CoNiCd2Sb8 (space group P-1) by TPSS (remark: doubtful: it includes the strain energy of another functional's geometry) -> ΔHf 0.01 eV per atom